formula  space group  functional  hole mass (harmonic mean over directions) [m_e]
Cu<sub>3</sub>Y<sub>3</sub>SeS<sub>5</sub>  P31m, trigonal  rev-vdW-DF2  0.299